Simulation summary

Q: What does r2SCAN give for the H-P pair (interstitial H and P on Mo's site) in Mo [Im-3m] (108-site supercell)?
A: The H-P distance (in the most stable configuration found) is 2.91 Å.